Calculated properties

CuAu-ordered Ga0.5Al0.5N by PBE → volume 11 Å³ per atom
monoclinic ordered InTe0.5Se0.25S0.25 (space group Cm, monoclinic), -2.25% biaxial strain in the (100) plane by PBE → volume 30 Å³ per atom
trigonal GaB2N2As (space group P3m1, trigonal), at 2.5 GPa by PBEsol → volume 10 Å³ per atom
rhombohedral ordered InP0.25As0.75 (space group R3m, rhombohedral) by MACE-MPA-0 (machine-learned potential) → volume 29 Å³ per atom